Simulation summary

PtPdTe4 (P21/c), -2.4% uniaxial strain along [001] by PBEsol → computed VBM–CBM gap 0.00 eV